Computed values

We ran binary-encounter-Bethe (BEB) theory on G0W0 levels//ωB97X-D3(BJ) on gaseous FeH2(CO) (name: carbonyldihydridoiron) (remark: not checked against measurements; a ground state's spin is unsure) and found that its peak value of the total electron ionisation cross-section Q_ion is 7.60 Å² and its electron kinetic energy at the ionisation cross-section peak (E_peak) is 88 eV.
We ran HSE06 hybrid DFT on Sc on the Zr site adjacent to N on the O site in monoclinic ZrO₂ (P2₁/c) (charge +1, spin 1/2, on the O site with 3 Zr at a mean 2.09 Å, about C1 symmetry, nucleus: O with 1 N at 1.38 Å, 1 Sc at 2.27 Å and 2 Zr at 2.28 Å, 1.38 Å from the atom with the most spin) and found that its a_iso(¹⁷O) is -12.1 MHz, its ¹⁷O dipolar hyperfine coupling T (A∥ = a_iso + 2T) is -21.9 MHz, its ¹⁷O NQCC is -11.6 MHz, its asymmetry parameter η is 0.55, its integrated spin magnetization in the atom's Voronoi volume is 0.119 electrons and its s-projected spin magnetization within the atom's PAW sphere is 0.002 electrons.
When the reaction C2H5* + H* → C2H6(g) (recombinative desorption) at two top atoms that face each other across a trough (Ga-C2H5 and N-H) on otherwise clean GaN(10-10) (1.32 nm² cell) is calculated with transition-state theory on rev-vdW-DF2//r2SCAN+rVV10 (remark: r2SCAN+rVV10 missed its lab check on barriers), the common logarithm of the rate constant in s⁻¹ for going from the path's initial state over the barrier at 700 °C is 6.2, the common logarithm of the rate constant in s⁻¹ for going from the path's initial state over the barrier at 900 °C is 7.4 and the common logarithm of the rate constant in s⁻¹ for going from the path's initial state over the barrier at 1100 °C is 8.2.
We ran r2SCAN+rVV10 on a shorted capacitor of wurtzite Al0.86B0.14N (0001) between V-ended VN(111) electrodes (8 cation planes thick, ordered alloy with zigzag chains of the rarer cation, rock-salt VN strained to fit the film, single domain) (remark: not checked against measurements; an interface reacted; sensitive to spin) and found that its out-of-plane E-field in the film (negative if depolarizing) is 1.6 MV/cm.
When an O atom (of a hydroxyl; neighbours Ga at 1.92 Å (which has 5 O), In at 2.10 Å (5 O); H at 0.971 Å; 0.97 Å from the defect) at interstitial H (charge +1; as a hydroxyl; nearest metals Ga at 2.4 Å, In at 2.6 Å, Ga at 3.1 Å, Ga at 3.2 Å and In at 3.2 Å) in amorphous In-Ga oxide (In:Ga = 1:2) is calculated with LAK with a full core hole on r2SCAN geometries (remark: such values missed their lab check; a learned potential made the glass; includes a lasting rearrangement of the glass), the O K-edge XANES onset shift (same atom, with defect minus without) is 2.96 eV and the O K-edge absorption centroid shift relative to the same atom without the defect is 1.18 eV.
We ran r2SCAN with HSE06 band edges + a polaron self-interaction correction on Li on the Al site in rhombohedral AlLaO₃ (remark: r2SCAN misplaces the host's 4f levels; a charge may not be stable; the host's gap may be too narrow; the carriers probably lie mostly on the host's atoms) and found that its (-/2-) level relative to the valence band maximum is 0.89 eV and its (-/2-) level's depth below the conduction band minimum is 4.43 eV.
We ran ωB97X-D3(BJ) on gaseous Co(CO)2(NO)(thf) (name: dicarbonyl(nitrosyl)(tetrahydrofuran)cobalt) and found that its net atomic charge of cobalt in the Hirshfeld scheme is 0.03 e, its q_Hirshfeld per CO ligand is -0.02 e, its Hirshfeld charge on the nitrosyl ligand is -0.21 e and its Hirshfeld partial charge on the C4H8O ligand is 0.21 e.
When a shorted capacitor of polar (Pca21) Hf0.5Zr0.5O2 (001) between RuAl(110) electrodes (8 cation planes thick, ordered alloy, CsCl-type RuAl strained to fit the film, abrupt single-domain model, polarization counted from cubic fluorite, with 1/2 O removed and 1/2 N added for each outermost cation at its top interface, polarized away from the top interface) is calculated with RPBE on r2SCAN+rVV10 geometries (remark: not checked against measurements), the ΔΦ_Bn (top interface, vs. stoichiometric interface) is 0.00 eV.